DFT results

- WSiC2 (space group R3m), (11-20) facet, 6.2 Å film: r2SCAN (remark: doubtful: it includes the strain energy of another functional's geometry) E_surf 2.06 J m⁻²
- InAlN2 (space group P3m1), (11-20) surface, 6.6 Å film: r2SCAN computed band-gap energy 1.22 eV; vs lab value: Al0.5In0.5N (alloy, wurtzite, P63mc): optical gap = 2.56 eV (film, sputtered on sapphire, degenerate n-type 10^20-10^21 cm-3, Burstein-Moss shifted)
- LaNiSi (space group I4_1md), (100) facet, 4.2 Å film: r2SCAN work function Φ 2.59 eV
- WMo3Ge4Si4 (space group P4mm), arsenic-on-silicon substitution (next to 3 Ge, 3 Mo, 2 Si and 2 W), 1 in 8: PBE ΔE_sub 0.80 eV
- NaSnN (space group P6_3mc), antimony-on-tin substitution, 25% Sb: PBEsol computed largest eigenvalue gap in the neighborhood of the Fermi level 0.504 eV, computed occupied-unoccupied gap 0.000 eV
- InGaS2 (space group P3m1): MACE-MPA-0+D3(BJ) (machine-learned potential) formation energy -0.64 eV/atom
- TlInS2-II, (11-20) facet, 3.8 Å film: LDA valence band maximum below the vacuum level 5.94 eV
- MgHgSeTe (space group R3m), thallium-on-mercury substitution, 25% Tl: PBEsol cell length a 4.430 Å, unit-cell parameter c 21.91 Å, average distance from the dopant site to its 4 nearest neighbors 2.908 Å, per-atom volume change ΔV/V0 2.083 %